Simulation summary

Within r2SCAN+rVV10, 2H-silicon carbide is found to have a computed Kane energy at the minimum direct band gap of 0.00 eV.
HfZrO₂Se₂ (space group #146) was studied in r2SCAN, where its computed Kane energy at the minimum direct band gap equals 0.02 eV.
AsSeI (space group #14) was studied in r2SCAN+rVV10, where its computed Kane energy at the minimum direct band gap equals 0.56 eV.
Within r2SCAN, Rb₃KTe₄ (rubidium potassium telluride) (space group #187) is found to have a computed Kane energy at the minimum direct band gap of 0.00 eV.